First-principles data

According to harmonic transition-state theory on RPBE//rev-vdW-DF2, the reaction Al(CH3)F* → Al(CH3)* + F* on Ru(0001) has a log10 of the forward rate coefficient in s⁻¹ at 200 °C of 3.5, a log10 of the forward rate coefficient in s⁻¹ at 300 °C of 5.2, a log10 of the forward rate coefficient in s⁻¹ at 400 °C of 6.4 and a log10 of the reverse rate constant in s⁻¹ at 300 °C, per site at unit coverages of 11.8.

According to harmonic transition-state theory on rev-vdW-DF2, the reaction C2H6* → 2 CH3* on Al/Rh-terminated RhAl(110) (remark: this method missed its lab check on barriers) has a log10 of the forward rate coefficient in s⁻¹ at 200 °C of -12.6, a log10 of the forward rate coefficient in s⁻¹ at 300 °C of -8.4, a log10 of the forward rate coefficient in s⁻¹ at 400 °C of -5.5, a log10 of the reverse rate constant in s⁻¹ at 300 °C, per site at unit coverages of -2.8 and a log₁₀ of the surface reaction probability per collision from the gas phase at 300 °C of -20.5.

At the harmonic transition-state theory on rev-vdW-DF2 level, the reaction SiHOH* → SiOH* + H* on W(110) (remark: this method missed its lab check on barriers) shows a log10 of the forward rate coefficient in s⁻¹ at 200 °C of 12.9, a log10 of the forward rate coefficient in s⁻¹ at 300 °C of 12.9, a log10 of the forward rate coefficient in s⁻¹ at 400 °C of 12.9 and a log10 of the reverse rate constant in s⁻¹ at 300 °C, per site at unit coverages of 9.3.

At the harmonic transition-state theory on optB88-vdW//rev-vdW-DF2 level, the reaction CH3N(CH)NH2* → CH3NCH* + NH2* on Rh(111) (remark: the same calculation in rev-vdW-DF2 missed its lab check on barriers) shows a log10 of the forward rate coefficient in s⁻¹ at 200 °C of 11.7, a log10 of the forward rate coefficient in s⁻¹ at 300 °C of 12.0, a log10 of the forward rate coefficient in s⁻¹ at 400 °C of 12.3 and a log10 of the reverse rate constant in s⁻¹ at 300 °C, per site at unit coverages of -0.8.

According to harmonic transition-state theory on RPBE//rev-vdW-DF2, the dissociation of Al(CH₃CH(CH₂)CH₃)2F* into Al(CH₃CH(CH₂)CH₃)2* and F* on Al/Ni-terminated NiAl(110) (remark: no saddle was found on the path) has a log10 of the forward rate coefficient in s⁻¹ at 200 °C of 9.3, a log10 of the forward rate coefficient in s⁻¹ at 300 °C of 10.3, a log10 of the forward rate coefficient in s⁻¹ at 400 °C of 11.0 and a log₁₀ of the surface reaction probability per collision from the gas phase at 300 °C of -7.2.

According to harmonic transition-state theory on RPBE//rev-vdW-DF2, the reaction AlH(CH₃)₂* + RuCl₄* → AlH(CH₃)₂Cl* + RuCl₃* on the Al-terminated RuAl(100) surface has a log10 k_fwd (s⁻¹ per site, unit coverages) at 200 °C of 5.1, a log10 k_fwd (s⁻¹ per site, unit coverages) at 300 °C of 6.4 and a log10 k_fwd (s⁻¹ per site, unit coverages) at 400 °C of 7.3.

At the harmonic transition-state theory on RPBE//rev-vdW-DF2 level, the reaction CH3C(CH3)NC(CH3)(O)O* → CH3C(CH3)N* + CH3C(O)O* on Cu(111) shows a log10 of the forward rate coefficient in s⁻¹ at 200 °C of 10.5, a log10 of the forward rate coefficient in s⁻¹ at 300 °C of 10.9, a log10 of the forward rate coefficient in s⁻¹ at 400 °C of 11.1 and a log10 of the reverse rate constant in s⁻¹ at 300 °C, per site at unit coverages of -5.8.

According to harmonic transition-state theory on RPBE//rev-vdW-DF2, the reaction Mo(Cp)* + O* → Mo* + cyclo[CH(O)CHCHCHCH]* on Mo(110) (remark: the saddle has no imaginary mode on a rigid slab; the saddle is only one stage's, and another may be higher; a lower path, on which other bonds change too, may exist; the barrier may be far too high, as the path may not begin at the reactant's lowest pose; DFT didn't follow the whole path) has a log10 k_fwd (s⁻¹ per site, unit coverages) at 200 °C of -13.1, a log10 k_fwd (s⁻¹ per site, unit coverages) at 300 °C of -8.7, a log10 k_fwd (s⁻¹ per site, unit coverages) at 400 °C of -5.7 and a log10 of the reverse rate constant in s⁻¹ at 300 °C, per site at unit coverages of 5.6.

At the harmonic transition-state theory on r2SCAN+rVV10//rev-vdW-DF2 level, the reaction Ti(N(CH3)2)2* → Ti(N(CH3)2)* + N(CH3)2* on Al-terminated Al3Ti(110) (remark: the same calculation in rev-vdW-DF2 missed its lab check on barriers; may include the slab's own magnetism) shows a log10 of the forward rate coefficient in s⁻¹ at 200 °C of 1.2, a log10 of the forward rate coefficient in s⁻¹ at 300 °C of 3.2 and a log10 of the forward rate coefficient in s⁻¹ at 400 °C of 4.6.

According to harmonic transition-state theory on rev-vdW-DF2, surface decomposition of AlHCl* to AlCl* + H* on the Al termination of θ-CuAl₂(001) (remark: this method missed its lab check on barriers) has a log10 of the forward rate coefficient in s⁻¹ at 200 °C of 7.0, a log10 of the forward rate coefficient in s⁻¹ at 300 °C of 8.0, a log10 of the forward rate coefficient in s⁻¹ at 400 °C of 8.7 and a log10 of the reverse rate constant in s⁻¹ at 300 °C, per site at unit coverages of 10.3.

According to harmonic transition-state theory on rev-vdW-DF2, the dissociation of SiBr₂Cl* into SiBr₂* and Cl* on the Si-terminated TiSi(210) surface (lattice parameters b < c < a) (remark: this method missed its lab check on barriers) has a log10 of the forward rate coefficient in s⁻¹ at 200 °C of 10.7, a log10 of the forward rate coefficient in s⁻¹ at 300 °C of 11.0, a log10 of the forward rate coefficient in s⁻¹ at 400 °C of 11.3 and a log10 of the reverse rate constant in s⁻¹ at 300 °C, per site at unit coverages of 9.1.

At the harmonic transition-state theory on optB88-vdW//rev-vdW-DF2 level, C₂H₅* dissociation to CH₃CH* and H* on Mo/Si-terminated t-MoSi₂(110) (remark: the same calculation in rev-vdW-DF2 missed its lab check on barriers) shows a log10 of the forward rate coefficient in s⁻¹ at 200 °C of 8.1, a log10 of the forward rate coefficient in s⁻¹ at 300 °C of 9.0, a log10 of the forward rate coefficient in s⁻¹ at 400 °C of 9.6 and a log10 of the reverse rate constant in s⁻¹ at 300 °C, per site at unit coverages of 7.4.